Formula & Space group & Case & Theory & Remark & Result \\
\hline
ZnHg4Se2Te3 & I-4m2 & on the lattice of CdHg4Se2Te3 & SG4 & - & elastic stiffness coefficient c$_{44}$ 22.05 GPa; VRH Poisson's ratio 0.316; longitudinal acoustic velocity (polycrystalline average) 2.840 km s⁻¹; speed of sound (shear waves, polycrystal) 1.472 km s⁻¹; elastic Debye temperature θ$_{D}$ 154.1 K \\
Be3Zn3Se4Te2 & P3m1 & - & PET-OMAD-S (machine-learned potential) & - & elastic stiffness coefficient c$_{44}$ 29.00 GPa; VRH Poisson's ratio 0.282; longitudinal acoustic velocity (polycrystalline average) 4.503 km s⁻¹; speed of sound (shear waves, polycrystal) 2.483 km s⁻¹; elastic Debye temperature θ$_{D}$ 296.6 K \\
Ge1 Si1 & #115 & - & GFN1-xTB (tight binding) & - & elastic stiffness coefficient c$_{44}$ 47.14 GPa; VRH Poisson's ratio 0.283; Vickers hardness predicted by an empirical model 5.886 GPa; longitudinal acoustic velocity (polycrystalline average) 5.970 km s⁻¹; speed of sound (shear waves, polycrystal) 3.282 km s⁻¹; elastic Debye temperature θ$_{D}$ 382.4 K \\
uranium trisilicide (USi$_{3}$) & #221 & - & r²SCAN & - & elastic stiffness coefficient c$_{44}$ 114.6 GPa; VRH Poisson's ratio 0.202; longitudinal acoustic velocity (polycrystalline average) 5.694 km s⁻¹; speed of sound (shear waves, polycrystal) 3.479 km s⁻¹; elastic Debye temperature θ$_{D}$ 453.1 K \\
Fe1 Hf1 O6 Sr2 & #225 & - & PBEsol & - & elastic stiffness coefficient c$_{44}$ 92.41 GPa; maximum atom-resolved spin moment 1.655 μ_B; VRH Poisson's ratio 0.258; longitudinal acoustic velocity (polycrystalline average) 6.861 km s⁻¹; speed of sound (shear waves, polycrystal) 3.917 km s⁻¹; elastic Debye temperature θ$_{D}$ 567.4 K \\
Al2 Cr1 Mn1 Pt4 & #99 & - & PET-OMat-S (machine-learned potential) & - & elastic stiffness coefficient c$_{44}$ 88.89 GPa; VRH Poisson's ratio 0.320; longitudinal acoustic velocity (polycrystalline average) 4.567 km s⁻¹; speed of sound (shear waves, polycrystal) 2.348 km s⁻¹; elastic Debye temperature θ$_{D}$ 319.9 K \\
Co8 Cu1 Ti1 W2 & #156 & - & MACE-MPA-0 (machine-learned potential) & - & elastic stiffness coefficient c$_{44}$ 59.27 GPa; VRH Poisson's ratio 0.331; longitudinal acoustic velocity (polycrystalline average) 5.287 km s⁻¹; speed of sound (shear waves, polycrystal) 2.659 km s⁻¹; elastic Debye temperature θ$_{D}$ 387.9 K \\
Bi2 Fe1 O6 Sr1 & #146 & - & PET-OMat-S (machine-learned potential) & - & elastic stiffness coefficient c$_{44}$ 46.92 GPa; VRH Poisson's ratio 0.339; longitudinal acoustic velocity (polycrystalline average) 4.685 km s⁻¹; speed of sound (shear waves, polycrystal) 2.314 km s⁻¹; elastic Debye temperature θ$_{D}$ 312.3 K \\
C3 In6 N2 & #166 & - & MACE-MPA-0 (machine-learned potential) & - & elastic stiffness coefficient c$_{44}$ 27.00 GPa; VRH Poisson's ratio 0.325; longitudinal acoustic velocity (polycrystalline average) 4.574 km s⁻¹; speed of sound (shear waves, polycrystal) 2.330 km s⁻¹; elastic Debye temperature θ$_{D}$ 302.1 K \\
Mg3RuAu2 & P4/mmm & - & PET-OMat-S (machine-learned potential) & - & elastic stiffness coefficient c$_{44}$ 48.58 GPa; VRH Poisson's ratio 0.332 \\
Co8 Ni1 & #139 & - & EAM (force field) & - & elastic stiffness coefficient c$_{44}$ 102.1 GPa; VRH Poisson's ratio 0.340; longitudinal acoustic velocity (polycrystalline average) 5.459 km s⁻¹; speed of sound (shear waves, polycrystal) 2.686 km s⁻¹; elastic Debye temperature θ$_{D}$ 402.1 K \\
BaMnAlIn2 & P4/mmm & - & PET-OMat-S (machine-learned potential) & - & elastic stiffness coefficient c$_{44}$ 24.31 GPa; VRH Poisson's ratio 0.205; longitudinal acoustic velocity (polycrystalline average) 4.037 km s⁻¹; speed of sound (shear waves, polycrystal) 2.460 km s⁻¹; elastic Debye temperature θ$_{D}$ 275.2 K \\
Co2 Hf1 In2 Ir2 Zr1 & #115 & - & PBEsol & - & elastic stiffness coefficient c$_{44}$ 99.15 GPa; VRH Poisson's ratio 0.333; longitudinal acoustic velocity (polycrystalline average) 4.681 km s⁻¹; speed of sound (shear waves, polycrystal) 2.343 km s⁻¹; elastic Debye temperature θ$_{D}$ 310.8 K \\
Ni4 W3 & #139 & - & EAM (force field) & doubtful: it relaxed to a cell whose proportions differ from the given one's by over 8% & elastic stiffness coefficient c$_{44}$ 109.9 GPa; VRH Poisson's ratio 0.312; longitudinal acoustic velocity (polycrystalline average) 4.644 km s⁻¹; speed of sound (shear waves, polycrystal) 2.426 km s⁻¹; elastic Debye temperature θ$_{D}$ 339.6 K \\
Cu1 Sc1 Te2 & #122 & - & SevenNet-0 (machine-learned potential) & - & elastic stiffness coefficient c$_{44}$ 12.01 GPa; VRH Poisson's ratio 0.406; longitudinal acoustic velocity (polycrystalline average) 3.521 km s⁻¹; speed of sound (shear waves, polycrystal) 1.401 km s⁻¹; elastic Debye temperature θ$_{D}$ 149.7 K \\
Fe7 Ni3 Pd1 Ru3 & #99 & - & PET-OMat-S (machine-learned potential) & - & elastic stiffness coefficient c$_{44}$ 125.3 GPa; VRH Poisson's ratio 0.246; longitudinal acoustic velocity (polycrystalline average) 5.210 km s⁻¹; speed of sound (shear waves, polycrystal) 3.023 km s⁻¹; elastic Debye temperature θ$_{D}$ 433.9 K \\